First-principles data

crystal & space group & theory & small-sphere absorption in water over the 400–700 nm range [μm²/μm³] & small-sphere absorption in water over the 700–1350 nm range [μm²/μm³] \\
\hline
MgPd6Ag5 & Cmmm & r2SCAN & 22 & 6.7 \\